{"formula": "(40-1)-oriented intermetallic Li2Nd3In4 surface", "sg": "C2/m", "xc": "r2SCAN meta-GGA", "surface formation energy [J m⁻²]": 0.90}
{"formula": "CaGa2GeN4", "sg": "I-42m", "case": "(101) surface", "xc": "r2SCAN meta-GGA", "surface formation energy [J m⁻²]": 1.66}
{"formula": "(001)-oriented iron diantimonide surface", "sg": "Pnnm", "xc": "r2SCAN meta-GGA", "surface formation energy [J m⁻²]": 0.95}
{"formula": "MgCd3Te4", "sg": "Amm2", "case": "(124) surface", "xc": "r²SCAN+rVV10", "surface formation energy [J m⁻²]": 0.40}
{"formula": "(100)-oriented intermetallic Zr2Co2Zn surface", "sg": "P4/mbm", "xc": "r2SCAN meta-GGA", "surface formation energy [J m⁻²]": 1.83}
{"formula": "(10-11)-oriented KScSiO4 surface", "sg": "P31c", "xc": "r2SCAN meta-GGA", "remark": "perhaps lowered by a distortion", "surface formation energy [J m⁻²]": 0.85}
{"formula": "(0001)-oriented InGeSe3 surface", "sg": "R-3", "xc": "r²SCAN+rVV10", "surface formation energy [J m⁻²]": 0.14}
{"formula": "(012)-oriented SrSi7P10 surface", "sg": "P1", "xc": "r2SCAN meta-GGA", "remark": "perhaps lowered by a distortion", "surface formation energy [J m⁻²]": 0.87}
{"formula": "Cu3V2O8", "sg": "P-1", "case": "(001) surface", "xc": "r2SCAN meta-GGA", "surface formation energy [J m⁻²]": 0.59}
{"formula": "(110)-oriented ordered AuGa0.5Al0.5S2 surface", "sg": "I-4", "xc": "r2SCAN meta-GGA", "remark": "perhaps lowered by a distortion", "surface formation energy [J m⁻²]": 0.23}
{"formula": "Fe8Pt", "sg": "I4/mmm", "case": "(112) surface", "xc": "r2SCAN meta-GGA", "surface formation energy [J m⁻²]": 2.46}
{"formula": "(110)-oriented BYF surface", "sg": "I222", "xc": "r2SCAN meta-GGA", "remark": "perhaps lowered by a distortion", "surface formation energy [J m⁻²]": 0.50}
{"formula": "InSnF3 (indium tin fluoride)", "sg": "Cm", "case": "(10-1) slab", "xc": "r²SCAN+rVV10", "remark": "perhaps lowered by a distortion", "surface formation energy [J m⁻²]": 0.29}
{"formula": "Gd3Co2Ge4 (gadolinium cobalt germanide)", "sg": "C2/m", "case": "(001) slab", "xc": "r2SCAN meta-GGA", "surface formation energy [J m⁻²]": 1.15}
{"formula": "Ba3AlO5 (barium aluminum oxide)", "sg": "I4/mcm", "case": "(101) slab", "xc": "r2SCAN meta-GGA", "surface formation energy [J m⁻²]": 0.64}
{"formula": "(110)-oriented intermetallic Zr2MoIn surface", "sg": "Fm-3m", "xc": "r2SCAN meta-GGA", "surface formation energy [J m⁻²]": 1.77}
{"formula": "(010)-oriented beta-selenious anhydride surface", "sg": "Pmc21", "xc": "r²SCAN+rVV10", "surface formation energy [J m⁻²]": 0.44}
{"formula": "YScO2(O2)", "sg": "Cm", "case": "(001) surface", "xc": "r2SCAN meta-GGA", "remark": "may be polar", "surface formation energy [J m⁻²]": 1.46}
{"formula": "wurtzite LiBr", "sg": "P63mc", "case": "(20-21) surface", "xc": "r2SCAN meta-GGA", "surface formation energy [J m⁻²]": 0.28}
{"formula": "MgBeS2 (magnesium beryllium sulfide)", "sg": "I-42d", "case": "(101) slab", "xc": "r2SCAN meta-GGA", "surface formation energy [J m⁻²]": 0.78}
{"formula": "(110)-oriented intermetallic TaVMo surface", "sg": "Imma", "xc": "r2SCAN meta-GGA", "surface formation energy [J m⁻²]": 3.32}
{"formula": "(111)-oriented B2 MnNi surface", "sg": "Pm-3m", "xc": "r2SCAN meta-GGA", "surface formation energy [J m⁻²]": 2.27}
{"formula": "K2HgSnS4 (potassium mercury tin sulfide)", "sg": "I-42m", "case": "(110) slab", "xc": "r2SCAN meta-GGA", "remark": "may be polar", "surface formation energy [J m⁻²]": 0.84}
{"formula": "(112)-oriented Sr2Fe(CN)2 surface", "sg": "Ibam", "case": "ISPIN = 1", "xc": "r2SCAN meta-GGA", "surface formation energy [J m⁻²]": 0.92}